DFT results

| crystal | system | functional | remark | ν̃_harm [cm-1] |
|---|---|---|---|---|
| (2×1) reconstruction of clean Si(001) | band of the Si-Si stretch of SiH2 bonded to Si (one mode per cell) at the reacting site after the step Si2H6(g) → Si2H5* + H* (at the two atoms of one dimer (bare Si and bare Ge)), 2.4 nm² supercell | DFT-PBEsol | the product may have lower forms | 416 |